Computed values

amorphous SiO2 surface model (OH coverage = 4.1 nm⁻²), band of the antisymmetric C-H stretch of CH3 bonded to Si (2 modes per cell) at the reacting site after the step O-H* + SiMe2(NMe2)2 → O-SiMe(NMe2)2* + CH4, A_cell = 1.5 nm² | r²SCAN+rVV10 (remark: not checked against measurements; one small patch, and a learned potential made the glass; the product may have lower forms) | infrared intensity I_⊥ (per cell, field perpendicular to the surface plane) 2.0 km/mol